formula; symmetry; case; functional; remark; IP [eV]
2H-WSSe; -; nanosheet, 3L; DFT-LDA; doubtful; 4.0
Mg2Zn2S3Se; P3m1; (11-20) surface plane, t_film = 9.9 Å; r2SCANh; -; 6.5
ilmenite-type magnesium metagermanate; -; (0001) surface plane, t_film = 9.2 Å; GGA-PBEsol; -; 5.9
ordered In0.5Ga0.5N; R3m; (11-20) surface plane, t_film = 10.2 Å; GGA-PBE; -; 5.3